Simulation summary

crystal & case & functional & remark & ΔE(upright or heaped − flat-lying) [eV] \\
\hline
Fe_4/O-TiN(111) (full O layer on the next N sites) & adsorbed without reacting with the surface & RPBE & the same calculation in r2SCAN+rVV10 missed its lab check; an idealized termination & -0.12 \\
a 6-atom Ag cluster on Mo(110), with half a layer of O in threefold hollows (2×1) & unreacted with the surface & r²SCAN+rVV10 & this method missed its lab check; a larger cell may hold a lower, longer shape; the flat form isn't level & 0.01 \\
Ru_6/SiO$_2$(101) (α-cristobalite, 4.9 NH$_2$ nm⁻²) & adsorbed without reacting with the surface & rev-vdW-DF2 & the same calculation in r2SCAN+rVV10 missed its lab check; an atom lies within the surface; may include a change of the surface itself; the two forms lie at unlike depths, so it's no preference of shape; the flat form may be barely stable, or a saddle; the surface is metastable, as it has a lower form; the flat form isn't level & -5.43 \\
supported Mn4 cluster on the bare (10-10) facet of ZnO in the wurtzite (B4) structure & adsorbed without reacting with the surface & PBEsol & the same calculation in r2SCAN+rVV10 missed its lab check; rests on an intact structure that is metastable against reacting with the surface; the flat form isn't level & -0.02 \\
a 2-atom Ag cluster on monolayer 1T-SnS2 & unreacted with the surface & PBEsol & the same calculation in r2SCAN+rVV10 missed its lab check & 0.48 \\
6-atom Zn cluster adsorbed on H-passivated Si(100)-2×1, one H bonded to every dimer atom & adsorbed without reacting with the surface & rev-vdW-DF2 & the same calculation in r2SCAN+rVV10 missed its lab check; a lower flat form between the capping groups may have been missed; another search's cluster is lower in this method; a larger cell may hold a lower, longer shape; rests on an intact structure that is metastable against reacting with the surface; the flat form isn't level & -0.11 \\
a 3-atom Zn cluster on monolayer 1T-PtSe2 & unreacted with the surface & PBEsol & the same calculation in r2SCAN+rVV10 missed its lab check & -0.02 \\
a 6-atom Co cluster on bare α-MoO3(010) & unreacted with the surface & rev-vdW-DF2 & the same calculation in r2SCAN+rVV10 missed its lab check; an atom lies within the surface; may include a change of the surface itself; the flat form isn't level & -0.17 \\
Bi_6 on hydroxylated monoclinic HfO$_2$(-111) (2.3 terminal, 2.3 bridging OH per nm²) & adsorbed without reacting with the surface & rev-vdW-DF2 & the same calculation in r2SCAN+rVV10 missed its lab check & -1.46 \\
a 6-atom Ni cluster on bare GaN(10-10) & unreacted with the surface & HSE06+D3(BJ)//r²SCAN+rVV10 & the same calculation in r2SCAN+rVV10 missed its lab check; the program warned about an electronic state; the flat form isn't level & 0.26 \\
6-atom tin cluster supported on bare β-Si$_3$N$_4$(0001) & adsorbed without reacting with the surface & HSE06+D3(BJ)//r²SCAN+rVV10 & the same calculation in r2SCAN+rVV10 missed its lab check; the surface is metastable, as it has a lower form & 1.88 \\
adsorbed Zn cluster of size n = 4 on Ta(110) & adsorbed without reacting with the surface & r²SCAN+rVV10 & this method missed its lab check & 1.07 \\